Computed values

LiGaSi (F-43m) was studied in r2SCAN meta-GGA, where its average partial charge on lithium by Bader partitioning equals 0.86 e, its average partial charge on gallium by Bader partitioning equals -0.29 e and its average partial charge on silicon by Bader partitioning equals -0.57 e.

CmCH (C2/m, no. 12) was studied in r2SCAN meta-GGA, where its Cm spin moment magnitude (with SOC) equals 6.12 Bohr magnetons.